Calculated properties

GGA-PBE predicts that Ba<sub>2</sub>ZrSnO<sub>6</sub> (barium zirconium tin oxide) [Fm-3m, no. 225] has a static dielectric constant of 28.0.
GGA-PBE predicts that γ-Si<sub>3</sub>N<sub>4</sub> [Fd-3m, no. 227] has an energy relative to the P63/m structure of 144.2 meV/atom.
GGA-PBE gives Ir7Ni [C2/m] a density of states within about 0.2 eV of the Fermi level of 1.080 states/eV per atom.
PET-OMAD-S (machine-learned potential) gives Ru<sub>4</sub>SnSi<sub>3</sub> (ruthenium tin silicide) [R3, no. 146] a lowest optical phonon at the zone centre (negative if imaginary) of 130.9 cm⁻¹.
GGA-PBE gives the Rh-Co compound RhCo<sub>3</sub> [P-6m2, no. 187] a formation energy of 0.05 eV/atom.
r²SCAN gives the Y-Pt-Zn compound Y<sub>2</sub>PtZn [P4/mmm, no. 123] (+1% biaxial strain in the (001) plane, other dimensions held) (remark: without LO-TO splitting) a highest zone-center phonon frequency of 185 cm-1.
GGA-PBEsol gives Mg<sub>2</sub>GeSiN<sub>4</sub> [Pc, no. 7] a volume of 11.2 Å³/atom.
GGA-PBE predicts that a sheet of As4Se3S3 (+4% uniaxial strain along a shortest lattice vector, other dimensions held) has a hole mass (harmonic mean over directions) of 0.682 m_e.